Calculated properties

bare monoclinic ZrO2(-111), surface Zr atom (bonded to 6 O, and to N of the adsorbate; 0.8 Å below the adsorbate-free surface's top heavy atom; one of 2 alike) beside intact adsorbed Zr(NMe2)4, coverage 0.75 per nm² | HSE06 ΔSCF on r²SCAN+rVV10 geometries (remark: its lab check passed, but had no case like this; at best metastable, as a reacted form is lower; less sure for a transition metal in a compound) | ΔBE(Zr 3d5/2) vs. the substrate peak -0.27 eV